Simulation summary

Within r2SCAN, Re migration by the interstitial mechanism in TiSi2 (Cmcm) (axes a < c < b) is found to have a Q_Bader(Re), lowest-energy state of -2.74 e, a Re magnetic moment in the lowest-energy configuration of 0 Bohr magnetons, a defect-induced volume change upon relaxation, lowest-energy state of 30.5 Å3, a shortest Re–Si interatomic distance in the most stable configuration of 2.25 Å and a shortest Re–Ti interatomic distance in the most stable configuration of 2.72 Å.
the near-interface V_Si-4H complex at SiO₂ on Si(001), model 2 (2.7 Å into the Si from interface 1) was studied in r2SCAN (remark: one site in one model; includes a wider rearrangement of the stack; not checked against measurements), where its binding energy (positive if bound) relative to 4 separate atoms of interstitial H 7.0 Å into the Si (Fermi level at the VBM of Si) equals 5.89 eV, its binding energy (positive if bound) relative to 4 separate atoms of interstitial H 7.0 Å into the Si (Fermi level at mid-gap of Si) equals 7.39 eV and its binding energy (positive if bound) relative to 4 separate atoms of interstitial H 7.0 Å into the Si (Fermi level at the CBM of Si) equals 6.81 eV.
the reaction SiH3N(CH3)2* → N(CH3)2* + SiH3* on Si-terminated MnP-type RhSi(011) (axes b < a < c) precovered with 20.2 Rh per nm² (1.58 nm² cell) was studied in optB88-vdW//rev-vdW-DF2 (remark: the same calculation in rev-vdW-DF2 missed its lab check on clean surfaces' barriers; the path may rise further; only an estimate, as no saddle converged; a reactant or product has no intact minimum; further bonds break past the saddle), where its transition-state energy referenced to the vapour-phase reactant equals -0.59 eV.
Within PBEsol (partly with r2SCAN force constants) + T-matrix and Boltzmann transport, an interstitial carbon atom in periclase (MgO) (charge +4, no free-carrier scattering, 1e20 defects/cm³) (remark: the same calculation in r2SCAN missed its lab check on dopants that give free carriers; the defect's scattering is probably a little low) is found to have a phonon thermal conductivity at 200 K of 44.5 W m-1 K-1, a phonon thermal conductivity at 400 K of 25.8 W m-1 K-1 and a phonon thermal conductivity at 600 K of 18.2 W m-1 K-1.
An O atom (bonded to 4 Ga; to 3 Ga without the defect; 3.25 Å from the defect) at interstitial H (charge -1; as a hydroxyl; nearest metals Ga at 2.4 Å, Ga at 2.5 Å, Ga at 2.7 Å, Ga at 3.3 Å and Ga at 3.3 Å) in amorphous Ga₂O₃ (a-Ga₂O₃) was studied in HSE06 on r2SCAN geometries (remark: such values missed their lab check; a learned potential made the glass; metals trap two of the electrons; includes a lasting rearrangement of the glass), where its electric quadrupole coupling constant C_Q of the O-17 nucleus equals 3.44 MHz.
Within LAK on r2SCAN+rVV10 geometries, hexagonal 2H-MoS₂ (P63/mmc) with S sites 1.56% occupied by As (5.8×10²⁰ dopants/cm³) (bulk layered crystal, periodic array of neutral dopants, at the undoped r2SCAN+rVV10 lattice, no spin-orbit coupling) (remark: not checked against measurements) is found to have an E_VBM − EF (pristine host, rigid bands, equal hole concentration) of 0.324 eV and a density of states at EF with the host bands unperturbed and EF shifted to give the same hole concentration of 2.9e+21 per eV per cm³.
Within LDA, polar orthorhombic (Pca21) Hf₀.₅Zr₀.₅O₂ with Ba on 6.25% of the cation sites and compensating vacancies on 3.12% of the O sites (clamped to the polar phase's (111) plane at -2% biaxial strain, in its own lowest orientation, one quasi-random Hf15Zr15Ba2O62 cell) (remark: not checked against measurements) is found to have a computed Eg (counting any defect levels) of 3.72 eV.
Within HSE06, an interstitial platinum atom in rutile F₂Mg (P4₂/mnm) (with the pure elements as reservoirs) (remark: a lower state may be missing; a hybrid suits this metal reservoir poorly; not checked against measurements) is found to have a formation energy at the VBM for charge state 0 of 7.21 eV and a formation energy at the VBM for charge state -2 of 22.28 eV.
The band of the N-H stretch of hydrogen-bonded NH bonded to three Al (one mode per cell) at the reacting site before the step N-H* + N-Hf(NH2)3* → (N)2Hf(NH2)2* + NH3 (earlier: HfCl4 binds at N-H and loses Cl as HCl, then NH3 replaces the grafted group's Cl with NH2, releasing HCl (three times)) on (10-10) face of AlN whose topmost Al atoms each carry one NH₂ and whose topmost N atoms each carry one H (0.9 nm² cell) was studied in PBEsol (remark: not checked against measurements; another conformer than in r2SCAN+rVV10; rough, from few k-points), where its IIR per cell (in-plane, x + y) equals 650 km/mol.
An ordered monolayer of the carboxylic acid C12H25NO2 (R-COOH → RCOO* + H*, R = 11-aminoundecyl, H* on a surface anion) on unmodified WO₃(001) in the monoclinic phase (3.69 molecules per nm², 2 per cell) was studied in r2SCAN+rVV10 on rev-vdW-DF2 geometries (remark: not checked against measurements; protons moved, so the layer isn't quite the equation's product), where its monolayer formation energy per molecule from the uncoated substrate and the vapor (negative values favorable) equals -2.32 eV.
a free-standing (001) film of 6 cation layers cut from tetragonal (P42/nmc) ZrO2 (indexed on a 3.6 × 3.6 × 5.2 Å cell, with 1 × (O replaced by 2 Cl) on each face per 26 Å² cell) was studied in one-shot HSE06 on r2SCAN+rVV10 orbitals and geometries (remark: not checked against measurements; the bare film is only metastable; it may have no barrier to the lower form; only metastable), where its ΔE_rxn per O exchanged for 2 Cl (clean-slab reference, HCl consumed, H₂O formed, negative if favored) equals -0.150 eV and its ΔIP vs. bare film (bulk VBM reference, mean of both surfaces) equals 1.31 eV.
Within r2SCAN molecular dynamics, the N primary knock-on atom (PKA) in N₄Si₃ (β-Si3N4 structure, on a threefold axis, bonded to 3 Si, 182-atom cell at 0 K, kicked about 3° off the line of one of its bonds, towards that neighbour, 3° from pointing at a bonded neighbour, 87° from the c axis, on a line that passes 0.1 Å from the Si atom 1.7 Å ahead) (remark: not checked against measurements; may depend on what counts as a vacant site; there may be one vacancy fewer; a lower window of damage may have been missed) is found to have an Ed (Frenkel defect, not necessarily of the primary knock-on atom) of 53.8 eV.
Within rev-vdW-DF2//r2SCAN+rVV10, the reaction PH3(g) → PH2* + H* (dissociative adsorption) at two atoms of one trimer (bare As and bare As) on clean (2×2)-reconstructed InAs(111)B surface (1.92 nm² cell) (remark: not checked against measurements; other bonds change too) is found to have an E_rxn (product vs. separated reactants) of 1.26 eV.
Within r2SCAN with a full core hole, an O atom (neighbours Ga at 1.86 Å (which has 4 O), Zn at 1.88 Å (4 O), In at 2.10 Å (6 O)) in amorphous multicomponent oxide with In, Ga and Zn cations in a mole ratio of 2:3:1 (defect-free, quenched sample 8, 1 eV broadening, energy scale calibrated to ZnO's measured peak) (remark: such values missed their lab check; a learned potential made the glass) is found to have a leading-edge position of the O K-edge XAS at σ_abs = 0.25 Mb of 532.12 eV, an O K-edge XAS centroid (528–548 eV) of 538.40 eV, an energy of the 1st of 2 peaks in the oxygen K-edge X-ray absorption spectrum of 534.0 eV and an O K-edge absorption peak energy (2nd of 2 peaks) of 538.7 eV.
polar orthorhombic (Pca21) HfO2 with Ce on 12.5% of the cation sites (clamped to the polar phase's (001) plane at +2% biaxial strain, in its own lowest orientation, one quasi-random Hf28Ce4O64 cell) was studied in r2SCAN+rVV10, where its mean atomic charge of Ce from Bader analysis equals 2.42 e, its mean atomic charge of Hf from Bader analysis equals 2.73 e and its mean atomic charge of O from Bader analysis equals -1.35 e.
An iridium-for-aluminum substitution in α-Al₂O₃ (charge +2, spin 1, about C1 symmetry, nucleus: O with 3 Al at 1.91 to 2.12 Å and 1 Ir at 1.96 Å, 1.96 Å from the atom with the most spin) was studied in r2SCAN on HSE06 geometries, where its ¹⁷O CQ equals -4.51 MHz and its net unpaired spin inside the atomic Voronoi polyhedron equals 0.071 electrons.
Within rev-vdW-DF2, the reaction Al(CH3CH(CH2)CH3)I* → Al(CH3CH(CH2)CH3)* + I* on Al/Cu-terminated θ-CuAl2(101) (remark: this method missed its lab check) is found to have an intrinsic activation energy of the surface step, from the adsorbed reactant of 0.30 eV.
Within r2SCAN+rVV10 with HSE06 band edges, a silicon-for-bismuth substitution in rhombohedral Bi₂Te₃ (in the growth that favours it most, with chemical potentials relative to the elements of 0 eV for Si and -0.25 eV for Bi) (remark: not checked against measurements) is found to have a formation energy at the VBM for charge state +1 of 0.82 eV, a formation energy at the VBM for charge state 0 of 1.37 eV, a formation energy at the VBM for charge state -1 of 1.48 eV and a defect formation energy at mid-gap of 1.05 eV.
Within LAK on r2SCAN geometries, an O atom (bonded to 2 In and 1 Ga at 1.82 to 2.13 Å) in amorphous multicomponent oxide with In, Ga and Zn cations in a mole ratio of 10:1:1 (defect-free, quenched sample 5) (remark: such values missed their lab check; a learned potential made the glass) is found to have an electric quadrupole coupling constant C_Q of the O-17 nucleus of 5.41 MHz.
an interstitial Ag atom in amorphous hydrogenated silicon carbonitride, a-SiCN:H, containing 39 at.% H (charge -1, Fermi level at mid-gap, mean over cells' lowest sites) was studied in PBEsol on r2SCAN geometries (remark: not checked against measurements; the glass is a bond-switching model), where its solution energy with bulk silver as the reference state equals 2.01 eV and its solution energy relative to a free Ag atom equals -1.08 eV.
An In atom (with a share of the trapped electrons; neighbours O at 2.04, 2.12 and 2.29 Å; nearest metal In at 3.03 Å; 1.57 Å from the defect) at an O vacancy (charge 0; the missing O was bonded to 3 In; nearest metals In at 1.6 Å, In at 1.9 Å, In at 2.1 Å, In at 3.6 Å and In at 3.6 Å) in amorphous oxide of In and Zn in the atomic ratio 5:1 was studied in HSE06 ΔSCF on r2SCAN geometries (remark: not checked against measurements; a learned potential made the glass), where its In 3d core-level shift (CLS) from the mean In binding energy in the pristine film equals 0.04 eV.
Within DD-PBE0 on HSE06 geometries, Hf on Ga's site in zinc-blende GaAs (F-43m) (charge 0, spin 1/2, about D2 symmetry, nucleus: As with 3 Ga at 2.45 to 2.46 Å and 1 Hf at 2.58 Å, 2.58 Å from the atom with the most spin, mean of 4 alike) (remark: the isotropic part lacks core polarization) is found to have a ⁷⁵As isotropic hyperfine coupling constant a_iso of -36.0 MHz and an axial component T of the As-75 hyperfine tensor (A∥ = a_iso + 2T) of 1.67 MHz.
Within LAK with a full core hole on r2SCAN geometries, an O atom (neighbours Zn at 1.98 Å (which has 4 O), Zn at 2.04 Å (4 O), In at 2.18 Å (5 O), In at 2.26 Å (5 O); 2.41 Å from the defect) at an O vacancy (charge +2; the missing O was bonded to 2 In and 1 Zn; nearest metals Zn at 2.2 Å, In at 2.6 Å, In at 2.6 Å, Zn at 2.9 Å and In at 3.1 Å) in amorphous multicomponent oxide with In, Ga and Zn cations in a mole ratio of 3:1:2 (remark: such values missed their lab check; a learned potential made the glass) is found to have a change in oxygen K-edge X-ray absorption onset energy from that of the same atom without the defect of 0.16 eV and an E_centroid(with defect) − E_centroid(without defect) for the same atom's O K-edge absorption of -0.19 eV.
the F-43m InSb host with tellurium incorporated at 1.56% of the antimony lattice positions (2.3×10²⁰ cm⁻³) (periodic array of neutral dopants, at the undoped r2SCAN+rVV10 lattice, no spin-orbit coupling) was studied in TASK on r2SCAN geometries (remark: the same calculation in HSE06 missed its lab check), where its computed Eg(charged) − Eg(neutral) for the undoped host with as many extra electrons in jellium equals -0.005 eV.
Within r2SCAN, a phosphorus-for-tellurium substitution complexed with a phosphorus-for-tellurium substitution in sphalerite-type CdTe (charge +1, C2v symmetry, local vibrational mode: the 4th highest of 5, shared by the defect's P and P) is found to have an E_kin(atom)/E_kin(mode) for the other of the two P atoms in the defect of 0.41, a kinetic energy distribution (KED) fraction for one of the two P atoms in the defect of 0.39, a fraction of the mode's kinetic energy on a Cd atom 2.67 Å from the defect's P atom of 0.14 and an angular deviation from ⟨100⟩ of the motion of the other atom of the defect's phosphorus pair of 7 deg.
Within ωB97M-V/SMD//B3LYP-D4, H₂PO₄⁻-induced splitting of the B–O bond in the borosilicate glass model B(OH)F-OSi(OH)₃ under aqueous conditions (3 further explicit waters, etchant at 1 mol/L, associative path) (remark: this method missed its lab check) is found to have a Gibbs free energy barrier at 25 °C (largest rise from the reactants or any preceding minimum) of 40.6 kJ mol⁻¹, a log10 of the per-bond transition state theory rate in s⁻¹ at 25 °C in 1 M etchant of 5.7 and a per-bond log_10(k_TST/L mol⁻¹ s⁻¹) at 25 °C in the dilute limit of 9.9.
Within B3LYP-D4/C-PCM, the transition state in the aqueous oxidation of the Ge-H bond of GeH2(GeH3)-H (a cluster model of germanium) by ClO⁻ (3 further explicit waters, etchant at 1 mol/L, one-step oxidation; at this point: Ge-O forms, H-O forms, Ge-H breaks and O-Cl breaks) is found to have a Ge-H bond distance (bond to the leaving group) of 1.656 Å, an imag. freq. (abs. value) of 638 cm^-1, a length of the partially formed Ge-O bond of 2.915 Å and a bond angle between the attacking and departing groups of 8 deg.
Within HSE06 on r2SCAN geometries, an O atom (of a hydroxyl; neighbours Ga at 1.87 Å (which has 4 O), In at 2.16 Å (5 O); H at 0.996 Å; 1.0 Å from the defect) at interstitial H (charge +1; as a hydroxyl; nearest metals Ga at 2.3 Å, Ga at 2.5 Å, In at 2.7 Å, In at 2.8 Å and Ga at 3.3 Å) in amorphous oxide of In and Ga in the atomic ratio 1:1 (remark: such values missed their lab check; a learned potential made the glass; includes a lasting rearrangement of the glass) is found to have an electric quadrupole coupling constant C_Q of the O-17 nucleus of 6.41 MHz and an asymmetry parameter of the nuclear quadrupole interaction of 0.27.
A random distribution of Co on the Ru sublattice of Ru (P6₃/mmc) (3.1 per 100 lattice sites, begun with parallel moments) was studied in PBEsol, where its smallest nearest-neighbour separation between cobalt atoms equals 2.60 Å, its minimum interatomic distance r_min for Co-Ru pairs equals 2.58 Å and its smallest nearest-neighbour separation between ruthenium atoms equals 2.59 Å.
Within r2SCAN, a Zn atom (bonded to 4 O; 2.84 Å from the defect) at an O vacancy holding one H (charge -1; as H on metal; the missing O was bonded to 1 In and 2 Zn; nearest metals Zn at 1.7 Å, Zn at 1.9 Å, In at 2.1 Å, Zn at 3.3 Å and Zn at 3.5 Å) in amorphous oxide of In and Zn in the atomic ratio 1:1 (remark: such values missed their lab check; a learned potential made the glass; it may ionize in a larger cell; metals trap two of the electrons, and in HSE06 such forms are almost never as stable as charge +1) is found to have a ⁶⁷Zn quadrupole coupling constant (C_Q) of 16.4 MHz and an asymmetry parameter of the nuclear quadrupole interaction of 0.34.
Vacancy-mediated tin diffusion in MoN (Pnma) (on Mo's site, paired with a vacancy of Mo, axes b < c < a) was studied in PBEsol on r2SCAN geometries (remark: the same calculation in r2SCAN missed its lab check; the perfect host can distort, which makes this less sure; a structure wasn't relaxed in its final electronic state), where its activation energy of diffusion at a fixed vacancy concentration equals 2.21 eV.
Within r2SCAN+rVV10, perovskite SrZrO3 with 2 Bi for Sr and 1 Sr vacancy in 8 formula units (lowest arrangement found, stress-free, space group Pm) (remark: not checked against measurements) is found to have an average distance from Sr to its bonded neighbors of 2.661 Å, a shortest Sr–X bond (X = any bonded atom) of 2.483 Å, an effective CN of Sr atoms of 7.9, a maximum Sr displacement from the ideal position of 0.23 Å, an average distance from Bi to its bonded neighbors of 2.343 Å and a shortest Bi–X bond (X = any bonded atom) of 2.260 Å.